Computed values

[HSE06+D3(BJ)] Pt2Sn3S8Se2 (P3m1): incompressibility = 50 GPa
[r²SCAN] In5N3P2 (R-3m): incompressibility = 127 GPa